Simulation summary

At the PET-MAD-S 1.6 (machine-learned potential) level, Sn2AuCuMg2 (space group P-4m2) shows a volume of 21.0 Å^3/atom.